Calculated properties

* K2Pd3S4 (space group Fddd): DFT-r2SCAN mean force-constant self-term for K 17 N/m, mean force-constant self-term for Pd 188 N/m, mean force-constant self-term for S 130 N/m
* beta-NaFeO2, at 600 K: r²SCAN+U cutoff frequency for 50% of the phonon heat transport 63 1/cm, cutoff frequency for 90% of the phonon heat transport 180 1/cm
* ScPtSi (space group #62): DFT-r2SCAN 0 K compliance matrix element S11 5.41 1/TPa, 0 K compliance matrix element S22 5.74 1/TPa, 0 K compliance matrix element S33 6.06 1/TPa, 0 K compliance matrix element S12 -0.81 1/TPa, 0 K compliance matrix element S13 -1.45 1/TPa, 0 K compliance matrix element S23 -3.12 1/TPa
* reidite-type HfSiO4, negative charge carriers (e⁻): r²SCAN + spin-orbit coupling (remark: The electrons are so heavy that they may hop rather than move in bands, which the calculation assumes) thermopower S with 1e+18 carriers/cm³ at 600 K -843 μV K⁻¹, thermopower S with 1e+19 carriers/cm³ at 600 K -644 μV K⁻¹, thermopower S with 1e+20 carriers/cm³ at 600 K -446 μV K⁻¹, thermopower S with 1e+21 carriers/cm³ at 600 K -247 μV K⁻¹
* Ba2TiSnO6 (space group #225): DFT-r2SCAN phonon free energy at 50 K 57 meV atom⁻¹, phonon free energy at 100 K 55 meV atom⁻¹, phonon free energy at 200 K 44 meV atom⁻¹, phonon free energy at 298 K 25 meV atom⁻¹, phonon free energy at 600 K -70 meV atom⁻¹, phonon free energy at 1000 K -254 meV atom⁻¹
* Ca2ZnAsP (space group #36): DFT-r2SCAN (remark: signs depend on the cell's orientation) ionic Pockels coefficient r23 0.39 pm/V, ionic Pockels coefficient r51 -0.19 pm/V, ionic Pockels coefficient r42 -0.39 pm/V, ionic Pockels coefficient r13 0.13 pm/V, ionic Pockels coefficient r33 -0.82 pm/V
* Sb3SeS3 (space group P-1): r²SCAN + spin-orbit coupling (remark: The undoped crystal's own electrons and holes change the coefficient by 10 μV/K or more up to 10²¹ per cm³ at 300 K, up to 10²¹ at 600 K and up to 10²¹ at 900 K, and the second set's often at heavier doping and lower temperature too. Those values, of which some even have their sign reversed, hang on the overlap, and on giving electrons and holes the same relaxation time. r2SCAN can close a real gap. HSE06 gives these bands no gap) Seebeck coeff. (intrinsic, 3rd most conductive direction, 300 K) 23 μV K⁻¹, Seebeck coeff. (intrinsic, 3rd most conductive direction, 600 K) 40 μV K⁻¹, Seebeck coeff. (intrinsic, 3rd most conductive direction, 900 K) 47 μV K⁻¹
* AgCd2AlTe4 (space group I-42m): r²SCAN+rVV10 mean force-constant self-term for Ag 48 N/m, mean force-constant self-term for Cd 78 N/m, mean force-constant self-term for Al 134 N/m, mean force-constant self-term for Te 113 N/m